According to PBEsol on HSE06 geometries, Co on a lattice site in cubic C (carbon) in No. 227 (charge 0, spin 1/2, about C2v symmetry, nucleus: C with 4 C at 1.54 to 1.55 Å, 2.99 Å from the atom with the most spin, mean of 4 alike) has an A_iso(¹³C) of 4.94 MHz, a ¹³C anisotropic hyperfine parameter b (A∥ = a + 2b) of 0.73 MHz and a net spin within the atom's Voronoi cell of 0.005 electrons.